Within HSE06, the arsenic–arsenic complex (As$_\text{Si}$–As$_\text{Si}$) in Si (silicon) (net spin 0 μB at charge +2 and 1 μB at charge +1) (remark: the pair isn't bound at some charges; such barriers missed their lab check, and real ones can be far lower) is found to have a Marcus capture barrier (electron capture at charge +2) of 0.20 eV, a classical capture barrier from the configuration-coordinate curves (hole capture at charge +1) of 0.12 eV and a Marcus capture barrier (hole capture at charge +1) of 0.17 eV.
the reactant complex of the gas-phase ligand exchange Ir(CH2CHCHCH2)Cp + AlCl3 → Ir(CH2CHCHCH2)Cl + AlCpCl2 (singlet) was studied in ωB97M-V//ωB97X-D3(BJ) (remark: not checked against measurements), where its enthalpy at 298 K relative to the separated reactants equals -135.2 kJ/mol.
heavily doped SiGe (F-43m) with 1.56% substitution of Ge by V ([V] = 3.7×10²⁰ cm⁻³) (ordered alloy, periodic array of neutral dopants, at the undoped r2SCAN lattice, no spin-orbit coupling) was studied in r²SCAN (remark: the same calculation in HSE06 missed its lab check), where its calculated change in the band gap (undoped host with as many holes in jellium) equals 0.008 eV, its optical effective mass (undoped host with as many holes in jellium) equals 0.299 m_e and its unscreened plasma energy (undoped host with as many holes in jellium) equals 1.30 eV.
One impact of a neutral 25 eV Ar atom on reconstructed adsorbate-free β-Si$_3$N$_4$(0001) (incident along the normal, on a line that passes 1.78 Å from N 0.8 Å below the top and 0.46 Å from Si 1.9 Å below the top, slab at 0 K, depths below the host's highest atom, negative above it) was studied in r2SCAN molecular dynamics (remark: one trajectory, not a mean), where its distance from the projectile to its nearest atom (at 1.2 fs) equals 3.40 Å, its distance from the projectile to its nearest atom (at 7.1 fs) equals 2.87 Å, its distance from the projectile to its nearest atom (at 13.1 fs) equals 2.41 Å, its distance from the projectile to its nearest atom (at 19.2 fs) equals 2.10 Å, its distance from the projectile to its nearest atom (at 26.4 fs) equals 1.61 Å and its distance from the projectile to its nearest atom (at 28.3 fs) equals 1.58 Å.
A Zn atom (bonded to 5 O; to 4 O without the defect; 3.37 Å from the defect) at interstitial H (charge -1; as a hydroxyl; nearest metals Ga at 2.5 Å, In at 2.7 Å, In at 2.9 Å, In at 2.9 Å and In at 2.9 Å) in amorphous In-Ga-Zn oxide (In:Ga:Zn = 10:1:1) was studied in r²SCAN (remark: not checked against measurements; a learned potential made the glass; metals trap two of the electrons, and in HSE06 such forms are almost never as stable as charge +1; without the cell's charged background, about 0.2 eV higher per unit of positive charge; with the core hole its sign may differ), where its initial-state Zn 1s binding-energy shift (relative to its element's mean in the defect-free film) equals -0.70 eV and its initial-state Zn 1s binding-energy shift (relative to the same atom without the defect) equals -0.27 eV.
The indium–tantalum complex (In$_\text{Hf}$–Ta$_\text{Hf}$) in monoclinic hafnium oxide (charge +1, spin 1/2, about C1 symmetry, nucleus: O with 3 Hf at 2.04 to 2.19 Å, 2.7 Å from the atom with the most spin) was studied in HSE06, where its isotropic ¹⁷O hyperfine coupling a equals -11.5 MHz, its axial ¹⁷O hyperfine coupling b (A∥ = a + 2b) equals -10.7 MHz, its net spin on the atom (in its Voronoi cell) equals 0.061 electrons, its net s spin on the atom (in its PAW sphere) equals 0.002 electrons and its net p spin on the atom (in its PAW sphere) equals 0.056 electrons.
A Zn atom (bonded to 4 O at 1.89 to 2.08 Å) in a-In-Zn-O (cation ratio In:Zn = 1:2) (defect-free, quenched sample 7) was studied in r²SCAN (remark: such values missed their lab check; a learned potential made the glass), where its quadrupole coupling C_Q of ⁶⁷Zn equals -25.9 MHz and its field-gradient asymmetry η equals 0.29.
An H atom (of a hydroxyl; nearest O at 0.984 and 1.98 Å; its O has Zn at 1.96 Å (which has 3 O), Zn at 2.13 Å (4 O), Zn at 2.25 Å (4 O)) at an O vacancy holding two H (charge +2; as one H on metal and a hydroxyl; the missing O was bonded to 1 Ga and 2 Zn; nearest metals Ga at 1.7 Å, Zn at 2.1 Å, Zn at 2.1 Å, Zn at 2.9 Å and Zn at 3.8 Å) in amorphous Ga-Zn oxide (Ga:Zn = 1:1) was studied in HSE06 on r2SCAN geometries (remark: such values missed their lab check, which had only other elements; a learned potential made the glass), where its quadrupole coupling C_Q of ²H equals 0.243 MHz and its field-gradient asymmetry η equals 0.02.
Within TASK on r2SCAN geometries, boron-doped R3m InGaZnO$_4$ with a dopant concentration of 1.4×10²¹ cm⁻³ (11.1% of the zinc sites) (crystal with Ga and Zn in separate layers, periodic array of neutral dopants, at the undoped r2SCAN lattice, site symmetry m, no spin-orbit coupling) (remark: not checked against measurements; another form is close in energy, and other methods may prefer it) is found to have a dopant scattering potential for electrons (rms matrix element times cell volume, between states 0.73 Å⁻¹ apart and 1.51 eV from the band edge) of 14 eV Å³.
The reaction Ni* + Htfac(g) → Ni(tfac)* + H* (on O) (tfac = trifluoroacetylacetonate) at a top Ni atom (originally bonded to 5 O) on clean NiO(100) (1.38 nm² cell) was studied in HSE06-D3(BJ)//r2SCAN+rVV10 (remark: not checked against measurements), where its reaction energy of the ligand's uptake equals -1.42 eV.
Nb interstitial in hydrogenated amorphous silicon nitride (a-SiN:H, 20 at.% H) (charge 0, mean over cells) was studied in PBEsol on r2SCAN geometries (remark: not checked against measurements; the glass is a bond-switching model; a lower path may be missing; charge or spin leaves the guest in some cells; an electronic state is unsure), where its barrier to migrate 10 Å from its lowest site equals 3.70 eV.
Within r2SCAN+rVV10, Y/Cl co-substituted polar orthorhombic ZrO$_2$, Y at 6.25% of the cation sublattice and Cl at 3.12% of the anion sublattice (stress-free, one quasi-random Zr30Y2O62Cl2 cell) is found to have a mean Bader charge of Y of 2.24 e, a mean Bader charge of Zr of 2.68 e, a mean Bader charge of O of -1.35 e and a mean Bader charge of Cl of -0.70 e.
interstitial chlorine in amorphous gallium zinc oxide (Ga:Zn = 1:2) (mean over sites) was studied in DD-PBE0 + transition-state theory with r2SCAN prefactors (remark: a learned potential made the glass; not checked against measurements; a lower hop is often missed; one hop doesn't show how mobile it is), where its log10 of the lowest-barrier hop's rate per second (charge -1, Cl moves to another place, at 100 °C) equals 0.7, its log10 of the lowest-barrier hop's rate per second (charge -1, Cl moves to another place, at 250 °C) equals 4.1 and its log10 of the lowest-barrier hop's rate per second (charge -1, Cl moves to another place, at 400 °C) equals 6.0.
Within DD-PBE0 on r2SCAN+rVV10 geometries, perovskite SrZrO$_3$ with 1 Zr replaced by Y and 1 O by F in a supercell of 8 formula units (lowest arrangement found, stress-free, space group P1) (remark: not checked against measurements) is found to have a calculated band gap of 5.73 eV.
B on Be's site in wurtzite BeO (P63mc) (net spin 0 μB at charge -3 and 1 μB at charge -4, in a metastable form at charge -4) was studied in r²SCAN (remark: the same atoms are lower as another defect; an unsure charge correction; this method missed its lab check), where its transition level above valence band (-3/-4) equals 8.42 eV and its transition level below conduction band (-3/-4) equals 0.14 eV.
Within r²SCAN, an H atom (neighbours Ga at 1.79 Å (which has 5 O), In at 1.97 Å (5 O); nearest O at 2.45 and 2.56 Å) at an O vacancy with one H 3.7 Å away (charge 0; as H on metal; the missing O was bonded to 2 In and 1 Ga; the metals nearest to the vacant site are In at 2.0 Å, Zn at 2.2 Å, Zn at 2.6 Å, Zn at 2.7 Å and Ga at 2.9 Å) in amorphous InGaZnO4 (cooled at 270 K/ps) (remark: a learned potential made the glass; it may ionize in a larger cell) is found to have a net s spin on the atom (in its PAW sphere) of 0.008 electrons.